Q: What does r2SCAN+rVV10 give for TiPtSn(100)/FeSi(100), fit 2?
A: The work of separation is 3.18 J/m², the shortest distance across the interface is 2.35 Å and the interface dipole potential is -0.0801 eV.

Q: What does r2SCAN+rVV10 give for SnSe(100) [Pnma]/AlInP₂(100) [zincblende (110)]?
A: The work of separation is 0.408 J/m², the shortest distance across the interface is 2.76 Å and the interface dipole potential is -0.502 eV.

Task: estimate the r2SCAN+rVV10 result for cubic La(110)/NdRhO₃(100) (remark: this method failed a lab check: work of separation).
Answer: work of separation 4.74 J/m²

Task: estimate the r2SCAN+rVV10 result for P2/c GdTaO4(001) on P-43m Cu3NbSe4(110).
Answer: work of separation 0.825 J/m², shortest distance across the interface 1.87 Å and interface dipole potential 0.0867 eV

Q: What does r2SCAN+rVV10 give for Ta(100)/rhombohedral Ga₂O₃(01-12) (remark: this method failed a lab check: work of separation)?
A: The work of separation is 3.01 J/m².

Q: What does r2SCAN+rVV10 give for SrTiO₃(110)/LiZnN(110)?
A: The work of separation is 1.32 J/m², the shortest distance across the interface is 1.76 Å and the interface dipole potential is 0.454 eV.

Task: estimate the r2SCAN+rVV10 result for In(101)/Cr₂AlC(10-10), fit 3.
Answer: work of separation 1.69 J/m², shortest distance across the interface 2.32 Å and CPD -0.492 eV

Q: What does r2SCAN+rVV10 give for HfTe₂(0001)/cubic ZnS(110) (remark: this method failed a lab check: work of separation)?
A: The work of separation is 0.216 J/m².

Q: What does r2SCAN+rVV10 give for PbTe(100)/LaOBr(001)?
A: The work of separation is 0.232 J/m², the shortest distance across the interface is 3.65 Å and the interface dipole potential is 0.0693 eV.

Q: What does r2SCAN+rVV10 give for CaO(100)/ZrGeO₄(001)?
A: The work of separation is 1.17 J/m², the shortest distance across the interface is 2.30 Å and the interface dipole potential is -2.40 eV.

Q: What does r2SCAN+rVV10 give for P63/mmc PdTe(10-10) on Pm-3m TiRe(100)?
A: The work of separation is 3.16 J/m², the shortest distance across the interface is 2.62 Å and the CPD is 0.277 eV.

Task: estimate the r2SCAN+rVV10 result for Na(100)/Os(10-10).
Answer: work of separation 1.90 J/m², shortest distance across the interface 2.82 Å and CPD -2.53 eV